We ran r²SCAN with HSE06 band edges on a Br atom occupying an O lattice site in cubic SrTiO3 (in the growth that favours it most, with chemical potentials relative to the elements of -2.48 eV for Br and -4.68 eV for O) (remark: not converged with the cell's size; not checked against measurements) and found that its formation energy with Fermi level at valence band top (charge +1) is 0.37 eV and its formation energy with Fermi level in mid gap is 2.04 eV.

When an ordered monolayer of the carboxylic acid C12H24O2 (R-COOH → RCOO* + ½ H2, R = undecyl) on clean W(110) (4.72 molecules per nm², 1 per cell) is calculated with optB88-vdW on rev-vdW-DF2 geometries (remark: this kind of calculation missed its lab check; such changes were mostly too negative; noisy by about 0.05 eV; a carboxylate has bent over, and binds through its carbon too), the change in work function on coating is -1.00 eV.